DFT results

crystal	theory	remark	result
amorphous As–Se (41 at.% As and 59 at.% Se)	r2SCAN+rVV10	a learned potential made the glass	density 4.465 g/cm³; Young's modulus 15.4 GPa; mean coordination 2.42; mean bond length 2.428 Å; formation energy -0.0386 eV/atom
amorphous La0.59Al0.22Ti0.11Nb0.08Ox	r2SCAN+rVV10	a learned potential made the glass	density 5.433 g/cm³; Young's modulus 91.9 GPa; mean coordination of the cations 6.12; mean bond length 2.295 Å; formation energy -3.54 eV/atom
amorphous Ge–Si–Te–Se (37 at.% Ge, 13 at.% Si, 19 at.% Te and 31 at.% Se)	a learned potential	-	density 4.456 g/cm³; number density 33.86 atoms/nm³; mean coordination 3.033
amorphous Si0.72Y0.28Ox	r2SCAN+rVV10	a learned potential made the glass	density 3.170 g/cm³; Young's modulus 80.5 GPa; mean coordination of the cations 4.68; mean bond length 1.891 Å; formation energy -3.20 eV/atom
amorphous Ti29Bi21La19Te31 oxide	r2SCAN+rVV10	a learned potential made the glass	density 5.914 g/cm³; Young's modulus 58.9 GPa; mean coordination of the cations 5.44; mean bond length 2.184 Å; formation energy -2.33 eV/atom
amorphous Al50Hf29Sc21 oxide	r2SCAN+rVV10	a learned potential made the glass	density 5.487 g/cm³; Young's modulus 148 GPa; mean coordination of the cations 5.39; mean bond length 1.979 Å; formation energy -3.50 eV/atom
amorphous As–Se–S (33 at.% As, 53 at.% Se and 14 at.% S)	r2SCAN+rVV10	a learned potential made the glass	density 4.146 g/cm³; Young's modulus 13.5 GPa; mean coordination 2.33; mean bond length 2.383 Å; formation energy -0.0190 eV/atom
amorphous Si50Bi16Te34 oxide	r2SCAN+rVV10	a learned potential made the glass	density 4.652 g/cm³; Young's modulus 54.8 GPa; mean coordination of the cations 4.21; mean bond length 1.859 Å; formation energy -2.08 eV/atom
amorphous Si0.75B0.14Al0.11Ox	r2SCAN+rVV10	a learned potential made the glass	density 2.258 g/cm³; Young's modulus 61.2 GPa; mean coordination of the cations 3.88; mean bond length 1.607 Å; formation energy -2.92 eV/atom
amorphous Zr88Hf5Te7 oxide	r2SCAN+rVV10	a learned potential made the glass	density 5.719 g/cm³; Young's modulus 130 GPa; mean coordination of the cations 6.36; mean bond length 2.126 Å; formation energy -3.48 eV/atom
Co–Ni–B glass (63 at.% Co, 5 at.% Ni and 32 at.% B)	r2SCAN	a learned potential made the glass	density 8.014 g/cm³; mean coordination 11.9; mean bond length 2.333 Å; formation energy -0.0213 eV/atom
Zr–Ni–Cu–W glass (51 at.% Zr, 29 at.% Ni, 13 at.% Cu and 7 at.% W)	r2SCAN	a learned potential made the glass	density 8.096 g/cm³; mean coordination 12.2; mean bond length 2.910 Å; formation energy -0.142 eV/atom
W–Zn glass (62 at.% W and 38 at.% Zn)	r2SCAN	a learned potential made the glass	density 14.89 g/cm³; mean coordination 12.4; mean bond length 2.802 Å; formation energy 0.384 eV/atom
Co–Ta–Ni glass (67 at.% Co, 19 at.% Ta and 14 at.% Ni)	r2SCAN	a learned potential made the glass	density 11.21 g/cm³; mean coordination 12.4; mean bond length 2.585 Å; formation energy 0.0421 eV/atom
amorphous Ni75N25	r2SCAN	a learned potential made the glass	density 7.720 g/cm³; mean coordination 10.2; mean bond length 2.389 Å; formation energy 0.144 eV/atom
amorphous Si oxynitride with 28% N	a learned potential	-	density 2.506 g/cm³; number density 75.35 atoms/nm³; mean coordination of the cations 3.995